Simulation summary

Within rVV10, trigonal ordered Mg0.25Cd0.25Zn0.5S (space group P3m1) ((0001) in-plane biaxial strain of -0.5%) is found to have a calculated energy band gap of 1.71 eV.
Within WC, Li2PdIn (space group F-43m) (on the lattice of Li2PdAl) is found to have a calculated energy band gap of 0.00 eV.
In2Ga2As3Sb (space group Cm) (-4.5% biaxial strain in the (001) plane) was studied in PBEsol+D3(BJ), where its calculated energy band gap equals 0.00 eV.
Within LDA, monoclinic ordered Si0.5Ge2.5N4 (space group Pm) is found to have a calculated energy band gap of 2.56 eV.
Within PBE, hexagonal ordered GaTa0.5Nb0.5N2 (space group P-6m2) (P-6m2-type order, 40% pairs of dissimilar atoms) (remark: doubtful: the gap is so narrow that the bands may be crossed or inverted) is found to have a calculated energy band gap of 0.13 eV.
monoclinic As5 Ga3 In3 Sb1 (space group Cm) was studied in LDA, where its calculated energy band gap equals 0.00 eV.
Within PBE, InGa2Sb2As (space group P3m1) (-0.5% biaxial strain in the (11-20) plane) is found to have a calculated energy band gap of 0.00 eV.
hexagonal C2 In1 Ta1 (space group P6_3mc) was studied in GW (G0W0 from PBE), where its calculated energy band gap equals 0.96 eV.
Within HSE06@PBE, trigonal As1 Ga6 N5 (space group P31m) (under biaxial strain of +1.6% in the (0001) plane, other dimensions fixed) is found to have a calculated energy band gap of 1.60 eV.
K2BiNbO6 (space group Fm-3m) (at 2 GPa) was studied in r2SCAN, where its calculated energy band gap equals 1.11 eV.
trigonal ordered Ga0.5Al0.5N (space group P3m1) was studied in LDA, where its calculated energy band gap equals 2.93 eV.
trigonal Cd2 Hg1 S2 Se1 (space group P3m1) was studied in PBE0@PBE, where its calculated energy band gap equals 1.60 eV.
tetragonal O6 Pb2 Sc1 Ta1 (space group P4/mmm) (under 2 GPa) was studied in HSE06, where its calculated energy band gap equals 3.14 eV.
Within r2SCAN, hexagonal Cl3 La2 Mn2 N3 (space group P-6m2) is found to have a calculated energy band gap of 0.00 eV.
B1 LuTe was studied in r²SCAN+SOC, where its calculated energy band gap equals 0.00 eV.
tetragonal ordered Ca0.5Sr0.5O2 (space group I422) (-1.5% [001] uniaxial strain) was studied in r2SCAN, where its calculated energy band gap equals 3.30 eV.